Simulation summary

Crystal; Symmetry; Theory; Result
Cu2O(SO4); C2/m; r²SCAN; "m*_DOS (electrons) 12 m_0; effective density of states in the conduction band at 300 K 1.1e+21 cm^-3; separation between the lowest conduction band and the next one of the same spin 0.03 eV; m_h 27 m_0; DOS effective mass m*_DOS (holes) 18 m_0; hole effective density of states (Nv) at 300 K 2e+21 cm^-3"
Na3TlAs2 (sodium thallium arsenide); Ibam; r2SCAN+rVV10; "m*_DOS (electrons) 0.22 m_0; effective density of states in the conduction band at 300 K 2.5e+18 cm^-3; gap to the next-higher conduction band 0.12 eV; m_h 1.3 m_0; DOS effective mass m*_DOS (holes) 3.3 m_0; hole effective density of states (Nv) at 300 K 1.5e+20 cm^-3"
barite-type CaSO4; Pnma; r²SCAN; "m*_DOS (electrons) 0.75 m_0; effective density of states in the conduction band at 300 K 1.6e+19 cm^-3; gap to the next-higher conduction band 0.18 eV; m_h 5.2 m_0; DOS effective mass m*_DOS (holes) 12 m_0; hole effective density of states (Nv) at 300 K 1e+21 cm^-3"
LiGe2VO6; P21/c; r2SCAN+U; "m*_DOS (electrons) 12 m_0; effective density of states in the conduction band at 300 K 1.1e+21 cm^-3; separation between the lowest conduction band and the next one of the same spin 0.00 eV; m_h 29 m_0; DOS effective mass m*_DOS (holes) 18 m_0; hole effective density of states (Nv) at 300 K 1.9e+21 cm^-3"
Sr2TmWO6; C2/m; r2SCAN+U; "m*_DOS (electrons) 2.2 m_0; effective density of states in the conduction band at 300 K 8.3e+19 cm^-3; separation between the lowest conduction band and the next one of the same spin 0.11 eV; m_h 5.6 m_0; DOS effective mass m*_DOS (holes) 8.0 m_0; hole effective density of states (Nv) at 300 K 5.7e+20 cm^-3"
C12H26N6O8; P-1; r2SCAN+rVV10; "m*_DOS (electrons) 3.0 m_0; effective density of states in the conduction band at 300 K 1.3e+20 cm^-3; gap to the next-higher conduction band 0.19 eV; m_h 17 m_0; DOS effective mass m*_DOS (holes) 10 m_0; hole effective density of states (Nv) at 300 K 8.3e+20 cm^-3"
ZnFe3O(PO4)3; P2_1/m; r2SCAN+U; "m*_DOS (electrons) 12 m_0; effective density of states in the conduction band at 300 K 1e+21 cm^-3; separation between the lowest conduction band and the next one of the same spin 0.00 eV; energy of the opposite-spin conduction band minimum above the CBM 0.42 eV; m_h 4.5 m_0; DOS effective mass m*_DOS (holes) 4.8 m_0"
AgVI3 (silver vanadium iodide); R-3; r2SCAN+U+rVV10; "m*_DOS (electrons) 3.7 m_0; effective density of states in the conduction band at 300 K 1.8e+20 cm^-3; separation between the lowest conduction band and the next one of the same spin 0.01 eV; energy of the opposite-spin conduction band minimum above the CBM 0.07 eV; m_h 2.6 m_0; DOS effective mass m*_DOS (holes) 4.3 m_0"
Rb2Hg2Te2S; C2/m; r2SCAN+rVV10; "m*_DOS (electrons) 0.64 m_0; effective density of states in the conduction band at 300 K 1.3e+19 cm^-3; gap to the next-higher conduction band 1.56 eV; m_h 0.71 m_0; DOS effective mass m*_DOS (holes) 1.5 m_0; hole effective density of states (Nv) at 300 K 4.4e+19 cm^-3"
SrGd2O4 (strontium gadolinium oxide); Fd-3m; r²SCAN; "m*_DOS (electrons) 0.47 m_0; effective density of states in the conduction band at 300 K 8e+18 cm^-3; separation between the lowest conduction band and the next one of the same spin 0.35 eV; m_h 1.5 m_0; DOS effective mass m*_DOS (holes) 2.0 m_0; hole effective density of states (Nv) at 300 K 6.9e+19 cm^-3"
Y6PuO12 (yttrium plutonium oxide); R-3; r²SCAN; "m*_DOS (electrons) 15 m_0; effective density of states in the conduction band at 300 K 1.5e+21 cm^-3; separation between the lowest conduction band and the next one of the same spin 0.00 eV; energy of the opposite-spin conduction band minimum above the CBM 0.61 eV; m_h 19 m_0; DOS effective mass m*_DOS (holes) 9.7 m_0"
KAuCl2 (potassium gold chloride); R-3m; r2SCAN+rVV10; "m*_DOS (electrons) 0.81 m_0; effective density of states in the conduction band at 300 K 1.8e+19 cm^-3; gap to the next-higher conduction band 2.33 eV; m_h 1.9 m_0; DOS effective mass m*_DOS (holes) 4.0 m_0; hole effective density of states (Nv) at 300 K 2e+20 cm^-3"
C30H28N2NiS4; P-1; r2SCAN+rVV10; "m*_DOS (electrons) 15 m_0; effective density of states in the conduction band at 300 K 1.5e+21 cm^-3; gap to the next-higher conduction band 0.18 eV; m_h 43 m_0; DOS effective mass m*_DOS (holes) 15 m_0; hole effective density of states (Nv) at 300 K 1.5e+21 cm^-3"
K2ZnSiO4; Pca2_1; r²SCAN; "m*_DOS (electrons) 0.45 m_0; effective density of states in the conduction band at 300 K 7.5e+18 cm^-3; gap to the next-higher conduction band 0.60 eV; m_h 20 m_0; DOS effective mass m*_DOS (holes) 15 m_0; hole effective density of states (Nv) at 300 K 1.4e+21 cm^-3"
K3Np2PuSe6 (potassium neptunium plutonium selenide); C2/m; r2SCAN+rVV10; "m*_DOS (electrons) 8.0 m_0; effective density of states in the conduction band at 300 K 5.7e+20 cm^-3; separation between the lowest conduction band and the next one of the same spin 0.05 eV; energy of the opposite-spin conduction band minimum above the CBM 0.85 eV; m_h 1.8 m_0; DOS effective mass m*_DOS (holes) 5.1 m_0"
vanadium fluorophosphate; P-1; r2SCAN+U; "m*_DOS (electrons) 2.7 m_0; effective density of states in the conduction band at 300 K 1.1e+20 cm^-3; separation between the lowest conduction band and the next one of the same spin 0.02 eV; energy of the opposite-spin conduction band minimum above the CBM 0.87 eV; m_h 9.4 m_0; DOS effective mass m*_DOS (holes) 8.1 m_0"
Sr6Co3FeO12; C2; r2SCAN+U; "m*_DOS (electrons) 7.5 m_0; effective density of states in the conduction band at 300 K 5.2e+20 cm^-3; separation between the lowest conduction band and the next one of the same spin 0.41 eV; energy of the opposite-spin conduction band minimum above the CBM 0.15 eV; m_h 5.0 m_0; DOS effective mass m*_DOS (holes) 4.5 m_0"
ordered Rb1.5K0.5TlBr3; C2/m; r2SCAN+rVV10; "m*_DOS (electrons) 0.59 m_0; effective density of states in the conduction band at 300 K 1.1e+19 cm^-3; gap to the next-higher conduction band 0.95 eV; m_h 6.7 m_0; DOS effective mass m*_DOS (holes) 13 m_0; hole effective density of states (Nv) at 300 K 1.2e+21 cm^-3"
CsCaCrF6 (cesium calcium chromium fluoride); Imma; r2SCAN+U; "m*_DOS (electrons) 4.8 m_0; effective density of states in the conduction band at 300 K 2.6e+20 cm^-3; separation between the lowest conduction band and the next one of the same spin 0.69 eV; DOS effective mass m*_DOS (holes) 29 m_0; hole effective density of states (Nv) at 300 K 3.8e+21 cm^-3; energy separation to the next valence band of the same spin 0.19 eV"
iron oxyfluoride; I4_1/a; r2SCAN+U; "m*_DOS (electrons) 7.4 m_0; effective density of states in the conduction band at 300 K 5.1e+20 cm^-3; separation between the lowest conduction band and the next one of the same spin 0.00 eV; m_h 3.0 m_0; DOS effective mass m*_DOS (holes) 3.1 m_0; hole effective density of states (Nv) at 300 K 1.4e+20 cm^-3"
CsLuMo2O8 (cesium lutetium molybdenum oxide); P-3m1; r²SCAN; "m*_DOS (electrons) 2.6 m_0; effective density of states in the conduction band at 300 K 1.1e+20 cm^-3; gap to the next-higher conduction band 0.00 eV; m_h 9.9 m_0; DOS effective mass m*_DOS (holes) 16 m_0; hole effective density of states (Nv) at 300 K 1.6e+21 cm^-3"
K3BiO3; I-43m; r²SCAN; "m*_DOS (electrons) 6.8 m_0; effective density of states in the conduction band at 300 K 4.4e+20 cm^-3; gap to the next-higher conduction band 0.00 eV; m_h 31 m_0; DOS effective mass m*_DOS (holes) 30 m_0; hole effective density of states (Nv) at 300 K 4.2e+21 cm^-3"
SmDyEr2N4 (samarium dysprosium erbium nitride); P2/m; r²SCAN; "m*_DOS (electrons) 0.45 m_0; effective density of states in the conduction band at 300 K 7.5e+18 cm^-3; gap to the next-higher conduction band 0.02 eV; m_h 0.48 m_0; DOS effective mass m*_DOS (holes) 0.97 m_0; hole effective density of states (Nv) at 300 K 2.4e+19 cm^-3"
Na3LiP2O7; C222_1; r²SCAN; "m*_DOS (electrons) 0.52 m_0; effective density of states in the conduction band at 300 K 9.4e+18 cm^-3; gap to the next-higher conduction band 0.98 eV; m_h 10 m_0; DOS effective mass m*_DOS (holes) 8.0 m_0; hole effective density of states (Nv) at 300 K 5.7e+20 cm^-3"
LiAgBr2 (lithium silver bromide); P3m1; r2SCAN+rVV10; "m*_DOS (electrons) 0.33 m_0; effective density of states in the conduction band at 300 K 4.7e+18 cm^-3; gap to the next-higher conduction band 2.79 eV; m_h 2.1 m_0; DOS effective mass m*_DOS (holes) 3.9 m_0; hole effective density of states (Nv) at 300 K 2e+20 cm^-3"
Fr2GeB4O9; C2; r²SCAN; "m*_DOS (electrons) 0.48 m_0; effective density of states in the conduction band at 300 K 8.3e+18 cm^-3; gap to the next-higher conduction band 1.81 eV; m_h 15 m_0; DOS effective mass m*_DOS (holes) 22 m_0; hole effective density of states (Nv) at 300 K 2.6e+21 cm^-3"
RbTlZnBr4 (rubidium thallium zinc bromide); P2_1/m; r2SCAN+rVV10; "m*_DOS (electrons) 0.87 m_0; effective density of states in the conduction band at 300 K 2e+19 cm^-3; gap to the next-higher conduction band 0.55 eV; m_h 2.3 m_0; DOS effective mass m*_DOS (holes) 6.3 m_0; hole effective density of states (Nv) at 300 K 4e+20 cm^-3"
Ba2SmInSe5 (barium samarium indium selenide); Cmc2_1; r2SCAN+rVV10; "m*_DOS (electrons) 0.27 m_0; effective density of states in the conduction band at 300 K 3.5e+18 cm^-3; gap to the next-higher conduction band 0.48 eV; m_h 0.92 m_0; DOS effective mass m*_DOS (holes) 1.2 m_0; hole effective density of states (Nv) at 300 K 3.2e+19 cm^-3"
KCm2NbO6; C2/m; r²SCAN; "m*_DOS (electrons) 5.2 m_0; effective density of states in the conduction band at 300 K 3e+20 cm^-3; separation between the lowest conduction band and the next one of the same spin 0.03 eV; m_h 5.0 m_0; DOS effective mass m*_DOS (holes) 6.4 m_0; hole effective density of states (Nv) at 300 K 4.1e+20 cm^-3"
Cs2RbScBr6 (cesium rubidium scandium bromide); Pmmn; r2SCAN+rVV10; "m*_DOS (electrons) 10 m_0; effective density of states in the conduction band at 300 K 8e+20 cm^-3; gap to the next-higher conduction band 0.00 eV; m_h 2.8 m_0; DOS effective mass m*_DOS (holes) 6.5 m_0; hole effective density of states (Nv) at 300 K 4.1e+20 cm^-3"
face-centered cubic argon; -; r2SCAN+rVV10; "m*_DOS (electrons) 0.55 m_0; effective density of states in the conduction band at 300 K 1e+19 cm^-3; m_h 5.0 m_0; DOS effective mass m*_DOS (holes) 15 m_0; hole effective density of states (Nv) at 300 K 1.5e+21 cm^-3; energy spacing of the two uppermost valence bands 0.00 eV"
Bi3ScO6 (bismuth scandium oxide); P2_1/c; r²SCAN; "m*_DOS (electrons) 0.57 m_0; effective density of states in the conduction band at 300 K 1.1e+19 cm^-3; gap to the next-higher conduction band 0.22 eV; m_h 1.3 m_0; DOS effective mass m*_DOS (holes) 2.2 m_0; hole effective density of states (Nv) at 300 K 8.1e+19 cm^-3"